Q: What does r2SCAN meta-GGA give for tetragonal PdPt₂Fe₃ (space group P4/mmm, tetragonal) (remark: doubtful: it includes the strain energy of another functional's geometry)?
A: The ΔHf is -0.26 eV atom⁻¹.

Task: estimate the DFT (PBEsol) result for tetragonal Au₄Lu (space group I4/m, tetragonal).
Answer: DOS near EF (about ±0.2 eV) 0.261 states/eV per atom

Q: What does DFT-LDA give for a (100)-oriented surface of tetragonal Cu₄Mg₂Ca (space group I4/mmm, tetragonal) (9.9 Å slab) (remark: doubtful: it includes the strain energy of another functional's geometry)?
A: The E_surf is 1.33 J m⁻².

Task: estimate the DFT (PBEsol) result for tetragonal Co₆MoTi (space group P4/mmm, tetragonal).
Answer: DOS near EF (about ±0.4 eV) 1.061 states/eV per atom

Q: What does DFT (PBEsol) give for Rh substituting for W in tetragonal WO3 (space group P4/ncc) (12.5% Rh) (remark: doubtful: the moment doesn't fit the electron count, so bands are partly filled on this k-mesh)?
A: The M_tot per cell is 2.778 μ_B and the maximum spin magnetic moment on a single atom is 0.897 μ_B.

Task: estimate the HSE06 hybrid DFT result for cubic InNiRuZr (space group F4̄3m, cubic).
Answer: calculated Eg 0.00 eV

Q: What does DFT (PBEsol) give for Ti substituting for Zr (next to 4 Mg and 8 Zr) in MgZr4Zn (space group P4/mmm) (1 in 16)?
A: The DOS near EF (about ±0.4 eV) is 0.982 states/eV per atom.

Q: What does CAM-B3LYP give for P incorporated on the O sublattice (PO) (site 4 of 4) in barytocalcite CaBaC₂O₆ (1 out of 24) (remark: doubtful: the cell isn't fully relaxed)?
A: The calculated widest band gap in the vicinity of the Fermi level is 5.189 eV, the calculated highest occupied to lowest unoccupied eigenvalue gap is 5.189 eV, the M_tot per cell is 1 μ_B and the maximum spin magnetic moment on a single atom is 0.242 μ_B.

Task: estimate the PET-MAD-S 1.6 (machine-learned potential) result for Pb4MgSe3S2 (space group P1).
Answer: ΔHf -0.83 eV atom⁻¹

Task: estimate the r2SCAN+D3(BJ) result for a neutral Cl-site vacancy (VCl) (site 2 of 2) in rhombohedral AlScCl₆ (space group R3, rhombohedral) (32-atom simulation cell).
Answer: average outward displacement of the defect's nearest neighbors 0.319 angstrom and displacement d_max of the most displaced host atom 0.405 angstrom

Task: estimate the r2SCAN meta-GGA result for the (11-20) surface of BaHfP2 (space group R-3m) (7.8 Å film).
Answer: mean distance to the closest neighbouring atom 2.685 angstrom, film thickness t from the outermost nuclear positions 6.561 angstrom and separation of the closest pair of atoms 2.474 angstrom

Task: estimate the r2SCAN meta-GGA result for cubic RhNb₃ (space group Fm3̄m, cubic).
Answer: a-axis lattice constant 6.442 angstrom

Q: What does DFT (PBEsol) give for Pd3RhNi4As2P2 (space group I4mm)?
A: The bulk elastic modulus is 192 GPa.

Q: What does r2SCAN+D3(BJ) give for Bi incorporated on the Ta sublattice (BiTa) in rhombohedral TaZr₃S₈ (space group R3̄m, rhombohedral) (1 out of 4)?
A: The DOS near EF (about ±0.4 eV) is 0.253 states/eV per atom.

Task: estimate the DFT (PBEsol) result for a (001)-oriented surface of tetragonal RuNb₂ (space group I4/mmm, tetragonal) (14.4 Å slab).
Answer: work function φ 4.15 eV

Q: What does DFT (PBEsol) give for a (111)-oriented surface of cubic RuCa₂H₆ (space group Fm3̄m, cubic) (4.1 Å slab)?
A: The electron affinity is 1.25 eV.

Task: estimate the DFT (PBEsol) result for Cl incorporated on the O sublattice (ClO) (site 1 of 9) in monoclinic ScLuLa₄O₉ (space group Cm, monoclinic) (1 out of 18) (remark: doubtful: the result may have an error that comes from the set-up or the analysis).
Answer: maximum spin magnetic moment on a single atom 0.092 μ_B

Q: What does DFT (PBEsol) give for orthorhombic CoFe₂Mn₆ (space group Immm, orthorhombic)?
A: The ΔHf is 0.08 eV atom⁻¹.

Task: estimate the r2SCAN+D3(BJ)-ATM result for B incorporated on the O sublattice (BO) (next to 1 Mg and 3 Nb) in trigonal Nb₆Mg₃O₁₁ (space group P3̄m1, trigonal) (1 out of 22).
Answer: calculated highest occupied to lowest unoccupied eigenvalue gap 0.000 eV

Q: What does r2SCAN meta-GGA give for Li incorporated on the Al sublattice (LiAl) in trigonal AlCo₂Si₂ (space group P3̄m1, trigonal) (25% Li-doped)?
A: The a-axis lattice constant is 3.881 angstrom, the c-axis lattice parameter is 4.579 angstrom, the mean distance between the dopant and its 6 nearest neighbours is 2.368 angstrom and the atomic volume change ΔΩ/Ω0 is -0.712 %.

Q: What does DD-r2SCANH give for trigonal ordered Hf₀.₈Zr₀.₂S₂ (space group P3̄m1, trigonal)?
A: The calculated widest band gap in the vicinity of the Fermi level is 1.948 eV and the calculated highest occupied to lowest unoccupied eigenvalue gap is 1.948 eV.

Q: What does r2SCAN meta-GGA give for a neutral O-site vacancy (VO) in orthorhombic Zr₂HfO (space group Pnna, orthorhombic) (32-atom supercell, referenced to the pure elements)?
A: The formation enthalpy is 5.99 eV.

Task: estimate the HSE06 hybrid DFT result for a neutral Cu antisite on the Pt site (CuPt) in trigonal Al₃CuNiPt (space group P3m1, trigonal) (36-atom simulation cell).
Answer: DOS near EF (about ±0.4 eV) 0.208 states/eV per atom

Q: What does DFT (PBEsol) give for In incorporated on the Al sublattice (InAl) (4-fold site) in tetragonal Al₃CuPt₄Sr₂ (space group P4̄m2, tetragonal) (1 out of 12)?
A: The DOS near EF (about ±0.4 eV) is 0.448 states/eV per atom.

Task: estimate the DFT-LDA result for a (100)-oriented surface of orthorhombic SrS₃ (space group Aea2, orthorhombic) (6.7 Å slab).
Answer: electron affinity 3.83 eV

Q: What does DFT (PBEsol) give for a (100)-oriented surface of tetragonal AlTlPo₂ (space group I4/mcm, tetragonal) (8.6 Å slab)?
A: The VBM depth below vacuum is 5.10 eV.

Q: What does r2SCAN+D3(BJ) give for monoclinic CuGe₂P₃ (space group Cc, monoclinic)?
A: The calculated highest occupied to lowest unoccupied eigenvalue gap is 0.184 eV.

Task: estimate the DFT (PBEsol) result for In substituting for Zr in ZrGe2N4 (space group Cc) (25% In).
Answer: M_tot per cell 1 μ_B and maximum spin magnetic moment on a single atom 0.355 μ_B

Q: What does HISS give for a slab cut parallel to the (010) plane of Ag₂Ba₄N (thickness ≈ 12 Å, indices referred to the ordered cell, Pb substituted for the outermost Ba)?
A: The work function φ is 2.99 eV.

Task: estimate the HSE06 hybrid DFT result for neutral interstitial H (Hᵢ) in rhombohedral ordered Sn₀.₀₆₂₅Ge₀.₈₇₅Si₀.₀₆₂₅ (space group R3m, rhombohedral) (48-atom simulation cell) (remark: doubtful).
Answer: M_tot per cell 0.500 μ_B and maximum spin magnetic moment on a single atom 0.040 μ_B

Task: estimate the HSE06 hybrid DFT result for I incorporated on the Te sublattice (ITe) (next to 3 Ca, 1 Pb and 2 Sr) in monoclinic PbCa₂SrTe₄ (space group P2/m, monoclinic) (1 out of 16).
Answer: calculated widest band gap in the vicinity of the Fermi level 2.616 eV and calculated highest occupied to lowest unoccupied eigenvalue gap 0.000 eV

Task: estimate the MACE-MPA-0 (machine-learned potential) result for orthorhombic Ni₃CoFe (space group Cmcm, orthorhombic) (remark: without LO-TO splitting).
Answer: highest Γ-point phonon frequency 258 1/cm